Computed values

amorphous-phase InGaZnO4, Ga atom (bonded to 5 O at 1.86 to 2.00 Å), defect-free, quenched sample 7 | DFT-r2SCAN (remark: such values missed their lab check; a learned potential made the glass) | quadrupole coupling C_Q of ⁷¹Ga 14.5 MHz | field-gradient asymmetry η 0.67